First-principles data

Formula & System & Method & Remark & Energy change on moving the solute from a substitutional site in bulk IrAl to the most stable segregation site [eV] \\
\hline
W_Ir at the Σ5 (310)[001] STGB of CsCl-type IrAl & areal solute density 1/0.85 nm⁻² & PBEsol & not checked against measurements & -0.47 \\